Calculated properties

| Formula | Symmetry | Case | Functional | Remark | Result |
|---|---|---|---|---|---|
| Si2N2O | Cmc21 | interstitial H, net spin 1 μB at charge 0 and 0 μB at charge -1 | HISS + one-dimensional multiphonon theory with HSE06 coupling | one charge is never the lowest (negative U); one vibration describes it poorly; depends on where the coupling is taken; such values missed their lab check badly, and real capture can be far faster | σn (direct multiphonon, 300 K, q = 0) 1.4e-17 cm² |
| transition structure for gas-phase silyl-group transfer between TiI4 and Si2H6 to form Ti(SiH3)I3 and SiH3I | - | S = 0 pathway | ωB97X-D3(BJ) | - | incipient Si–I bond distance 2.63 Å; Mayer's bond order for the nascent silicon-iodine bond 0.69 |
| amorphous InGaZnO4 (a-InGaZnO4) | - | O atom (bonded to 2 In, 1 Ga and 1 Zn at 1.91 to 2.41 Å), quenched sample no. 3, free of defects | HSE06 on r2SCAN geometries | such values missed their lab check; a learned potential made the glass | ¹⁷O QCC (C_Q) -2.33 MHz |
| β-Si3N4(0001) surface with 6.0 NH2/nm² and 6.0 NH/nm² | - | reaction N-BCl2* + NH3 → N-BCl(NH2)* + HCl (co-reactant's ligand exchange; following N-H* + BCl3 → N-BCl2* + HCl; the grafted B is bonded to one NH of the surface), 1.50 nm² surface cell | HSE06-D3(BJ)//r2SCAN+rVV10 | not checked against measurements | adsorption energy before reaction (negative if bound) -0.91 eV; E_rxn (separated products vs. separated reactants) -0.03 eV; reaction energy from separated reactants to adsorbed products, before desorption -1.24 eV; energy required to desorb the gaseous product 1.22 eV |
| N on O's site in amorphous In-Ga-Zn oxide (In:Ga:Zn = 1:4:1) | - | at an O site originally bonded to Ga at 1.83 Å, Ga at 1.87 Å, Ga at 1.97 Å, Fermi level at the conduction band minimum, against ½N2 and ½O2 | HISS | a learned potential made the glass; not checked against measurements, and a related check on crystals missed; one site in one model | E^f (q = +1) 6.83 eV; E^f (q = -1) 3.33 eV |
| a-InZnO (In:Zn = 1:2) | - | In atom (neighbours O at 2.04, 2.08, 2.19, 2.19 and 2.24 Å; nearest metal Zn at 3.03 Å; 2.77 Å from the defect) at interstitial H (charge +1; as a hydroxyl; nearest metals Zn at 2.5 Å, In at 2.5 Å, In at 2.7 Å, In at 2.7 Å and In at 2.8 Å) | HSE06 ΔSCF on r2SCAN geometries | not checked against measurements; a learned potential made the glass; without the cell's charged background, about 0.2 eV higher per unit of positive charge | In 3d chemical shift in binding energy, referenced to the average of all In sites in the defect-free film -0.02 eV |
| AlF3 bulk | R-3c | etch reaction AlF3(s) + 2 CH3SH(g) → AlF(SCH3)2(g) + 2 HF(g) | RPBE//r2SCAN+rVV10 | only r2SCAN+rVV10 has a lab check's verdict | overall energy of reaction per atom etched 3.25 eV |
| native oxide of tungsten, modeled as amorphous WO3 with 4.1 OH per nm² | - | reaction [C4H9O3P]H* + Ru(EtCp)2 → [C4H9O3P]Ru(EtCp)* + EtCpH (Ru(EtCp)2 = bis(ethylcyclopentadienyl)ruthenium) at a full inhibitor layer of butylphosphonic acid (bound by BuPO3H2 + OH* → PC4H10O3* + H2O; 1.4 per nm²), 1.46 nm² supercell | optB88-vdW//r2SCAN+rVV10 | not checked against measurements; may be too low, as electrons probably enter the slab's coarsely sampled conduction band; one patch of a glass that a learned potential made | ΔE‡ relative to the separated reactants 1.09 eV; ΔEr for forming the adsorbed products from the non-interacting reactants 0.20 eV; reaction energy including product desorption, relative to the separated reactants 1.39 eV |